{"formula": "CaBa2B2S6", "sg": "C2/m", "case": "(100) facet, 14.9 Å slab", "xc": "DFT-PBEsol", "valence band maximum below the vacuum level [eV]": 4.24}